Compound, Case, Functional, Remark, Zero-field splitting D (spin-spin part only) [MHz], Size of the zero-field splitting E (spin-spin part only) [MHz]
cubic diamond (carbon), "aluminum–vacancy pair (Al_C–V_C), defect charge -1, electronic spin 1, close to trigonal D_3d symmetry", HSE, such values missed their lab check; not corrected for spin contamination, 1002, 0.00